Computed values

Q: What does DFT (PBEsol) give for CaHN in Pnma, orthorhombic?
A: The static dielectric constant is 32.1.

Task: estimate the DFT (PBEsol) result for CdBe4S2Se3 in Imm2 (+1.5% uniaxial strain along [010]).
Answer: static dielectric constant 9.0

Task: estimate the DFT (PBEsol) result for ZrHf₃N₄Se₂ in Cm, monoclinic.
Answer: static dielectric constant 24.5

Q: What does DFT (r2SCAN) give for NbTaK₂O₆ in Imm2, orthorhombic (+1% (010) biaxial strain)?
A: The static dielectric constant is 59.1.
Experimentally, KTa0.50Nb0.50O3 (alloy) has a static permittivity of 290 (at 12.5 GHz, 350 nm film on R-plane sapphire, resonant cavity).

Task: estimate the DFT (PBEsol) result for Cs2CdSe2 in Ibam.
Answer: static dielectric constant 9.3

Task: estimate the DFT (r2SCAN) result for Ca2AlTaO6 in Fm-3m.
Answer: static dielectric constant 111.5
Experimentally, Ca(Al0.5Ta0.5)O3 (alloy, perovskite, P21/c) has a static permittivity of 20 (ceramic, microwave frequency).

Q: What does DFT (LDA) give for anatase-type ZrO2 in I41/amd?
A: The static dielectric constant is 14.8.
When ZrO2 (phase not stated) is measured, the static permittivity is 25 (approximate value).

Q: What does DFT (r2SCAN) give for BeMgSe₂ in I4̄2d, tetragonal?
A: The static dielectric constant is 7.6.

Task: estimate the DFT (PBEsol) result for AlNaAsH in P6₃mc, hexagonal.
Answer: static dielectric constant 11.1

Task: estimate the DFT (PBEsol) result for CuAlCl4 in I-4.
Answer: static dielectric constant 4.5

Task: estimate the DFT (PBEsol) result for Ag₂YLaSr₂Se₆ in Cm, monoclinic (remark: doubtful).
Answer: static dielectric constant 16.7

Task: estimate the DFT (PBEsol) result for Nb₂SrS₆ in C2/m, monoclinic (remark: doubtful).
Answer: static dielectric constant 25.7

Q: What does DFT (r2SCAN) give for IrCdRbBr₄Cl₂ in C2, monoclinic (+3.6% biaxial strain parallel to (100), zero out-of-plane strain)?
A: The static dielectric constant is 6.4.

Q: What does DFT (PBEsol) give for wurtzite-kesterite copper zinc silicon sulfide (+1.5% biaxial strain parallel to (001), zero out-of-plane strain)?
A: The static dielectric constant is 9.9.

Q: What does DFT (r2SCAN) give for SrTiSi2O7 in Cmcm (+1.5% uniaxial strain along [001])?
A: The static dielectric constant is 9.8.

Task: estimate the DFT (r2SCAN) result for BiNbBaO₆ in P312, trigonal.
Answer: static dielectric constant 18.3